Computed values

Task: estimate the DFT (r2SCAN) result for N8 Nb5 Ta3 (Pm).
Answer: density of states within about 0.4 eV of the Fermi level 0.163 states/eV per atom

Task: estimate the DFT-PBE result for AuSb2 (gold diantimonide) (Pa-3).
Answer: density of states within about 0.4 eV of the Fermi level 0.442 states/eV per atom

Task: estimate the PBE+D3(BJ) result for Nb1 S4 Se4 W3 (P3m1).
Answer: density of states within about 0.4 eV of the Fermi level 0.211 states/eV per atom

Q: What does DFT-PBEsol give for Hf3 N4 Ti1 (Pmmm)?
A: The density of states within about 0.4 eV of the Fermi level is 0.328 states/eV per atom.

Task: estimate the DFT-PBE result for neutral Te on the Pt site (Te(Pt)) in Pt1 Te1 (R-3m) (28-atom cell).
Answer: density of states within about 0.4 eV of the Fermi level 0.490 states/eV per atom

Task: estimate the DFT-PBE result for V substituting for Ta in TaNbP2 (P-6m2) (1 in 9).
Answer: density of states within about 0.4 eV of the Fermi level 0.264 states/eV per atom

Q: What does DFT-PBE give for a Cr-for-Fe substitution (Cr(Fe)) in C1 Fe1 O2 Sr1 (P4/mmm) (1 in 6)?
A: The density of states within about 0.4 eV of the Fermi level is 0.415 states/eV per atom, the spin polarisation near the Fermi level is 7.92 %, the net spin moment of the cell is 8.502 μB and the largest spin moment on one atom is 2.318 μB.

Task: estimate the DFT (LDA) result for a neutral vacancy on the Ge sublattice (v(Ge)) in Ge3 V1 (Pm-3n) (32-atom cell).
Answer: density of states within about 0.4 eV of the Fermi level 0.694 states/eV per atom, spin polarisation near the Fermi level 1.52 %, net spin moment of the cell 11.96 μB and largest spin moment on one atom 1.756 μB

Q: What does DFT-PBE give for Hf3ZrMn8 (P3m1)?
A: The density of states within about 0.4 eV of the Fermi level is 1.219 states/eV per atom, the spin polarisation near the Fermi level is 15.53 % and the largest spin moment on one atom is 0.963 μB.

Task: estimate the rev-vdW-DF2 result for a neutral vacancy on the Te sublattice (V(Te)) (next to 3 Ga and 3 Ge) in Ga1 Ge2 Sb1 Te5 (P3m1) (36-atom cell).
Answer: density of states within about 0.4 eV of the Fermi level 0.299 states/eV per atom

Task: estimate the optB88-vdW result for Se4 Sn1 W1 (Imma).
Answer: density of states within about 0.4 eV of the Fermi level 0.435 states/eV per atom

Task: estimate the DFT-PBEsol result for a neutral Cu vacancy in CuZn (R-3m) (32-atom cell).
Answer: density of states within about 0.4 eV of the Fermi level 0.281 states/eV per atom